First-principles data

We ran HSE06 hybrid DFT on ordered Hf₀.₅Zr₀.₅O₂ [P4̄m2] (external pressure of 5 GPa) and found that its calculated minimum vertical band gap is 5.842 eV. When Cs2Li4Br5Cl [I-42m] (+1.2% shear strain between [100] and [001]) is calculated with HSE06 hybrid DFT, the calculated minimum vertical band gap is 5.885 eV. We ran TASK on SrO3 [Aea2] and found that its calculated minimum vertical band gap is 3.695 eV. We ran r2SCAN meta-GGA on Y₂Sc₂AlN₅ [R3m] and found that its calculated minimum vertical band gap is 1.412 eV. We ran HSE06 hybrid DFT on Al₃P₂As [I4̄m2] (external pressure of 3 GPa) and found that its calculated minimum vertical band gap is 2.556 eV. When BSi2As [I-42d] (+0.75% biaxial strain in the (001) plane) is calculated with evGW0@r2SCAN, the calculated minimum vertical band gap is 0.652 eV. When ordered ZnSn₀.₅Ge₀.₅O₃ [R3] is calculated with evGW0@r2SCAN, the calculated minimum vertical band gap is 4.420 eV. We ran HSE06 hybrid DFT on GaAlPSb [P-4m2] and found that its calculated minimum vertical band gap is 1.048 eV. When Pb4S3Te [R3m] is calculated with HISS+SOC (remark: doubtful: it relaxed to a cell whose proportions differ from the given one's by over 8%), the calculated minimum vertical band gap is 1.301 eV. When K₂TlCl₃ [Immm] ((100) in-plane biaxial strain of +1.5%, no out-of-plane cell relaxation) is calculated with r2SCAN meta-GGA, the calculated minimum vertical band gap is 4.422 eV. When LuGeTe₃ [P3̄1m] is calculated with HSE06+D3(BJ), the calculated minimum vertical band gap is 1.329 eV and the orientationally averaged effective hole mass (harmonic average) is 0.278 m0. We ran HSE06 hybrid DFT on MgZn₅SSe₅ [Cm] and found that its calculated minimum vertical band gap is 2.241 eV.